DFT results

| Crystal | Space group | Theory | Remark | Result |
|---|---|---|---|---|
| K2Li2TeSe | No. 26 | DFT-r2SCAN | - | hole conductivity effective mass (directional harmonic mean) 0.742 m0; maximum zone-centre phonon frequency ω_max of the modelled cell 317.8 cm^-1; energy relative to the composition-weighted average of KLiTe and KLiSe in their Pnma forms 14.91 meV/atom |
| HfTiSi4C6 | No. 8 | DFT-PBEsol | - | hole conductivity effective mass (directional harmonic mean) 1.071 m0 |
| NaLi2P | No. 225 | DFT-r2SCAN | - | hole conductivity effective mass (directional harmonic mean) 0.399 m0 |
| Ti2PtNiGe2 | R3m | AM05 | - | hole conductivity effective mass (directional harmonic mean) 1.042 m0 |
| HfTi2SnC4 | P3m1 | optB88-vdW | doubtful | hole conductivity effective mass (directional harmonic mean) 0.785 m0 |
| Cd3SnSe4 | I-42m | TASK | - | hole conductivity effective mass (directional harmonic mean) 0.885 m0 |
| Zn5S2Se2Te | I-4m2 | DFT-PBEsol | doubtful | hole conductivity effective mass (directional harmonic mean) 0.276 m0 |
| GaAl4As3P2 | R3m | DFT-r2SCAN | - | hole conductivity effective mass (directional harmonic mean) 0.295 m0 |